{"formula": "m-zirconium dioxide", "case": "Sr substitutional on Zr neighboring a N substitutional on O (Sr_Zr–N_O), charge +2, spin 1/2, on the O site with 3 Zr at a mean 2.09 Å, about C1 symmetry, nucleus: Zr with 7 O at 2.01 to 2.35 Å, 3.15 Å from the atom with the most spin", "xc": "PBEsol on HSE06 geometries", "remark": "the isotropic part is numerically unsure by about 3 MHz; the isotropic part lacks core polarization", "isotropic ⁹¹Zr HFCC [MHz]": -16.1}
{"formula": "HZO", "sg": "Pc", "case": "Ti substitutional on Hf neighboring a La substitutional on Hf (Ti_Hf–La_Hf), polar orthorhombic phase, Hf and Zr in alternate (001) planes, charge 0, spin 1/2, about C1 symmetry, nucleus: Zr with 7 O at 2.03 to 2.29 Å, 2.26 Å from the atom with the most spin", "xc": "r2SCAN on HSE06 geometries", "remark": "hardly checked against measurements for such a metal; a lower, rearranged state exists; the isotropic part is numerically unsure by about 3 MHz; the isotropic part lacks core polarization; in a test radical the isotropic part was over 25% off the all-electron value", "isotropic ⁹¹Zr HFCC [MHz]": 5.83}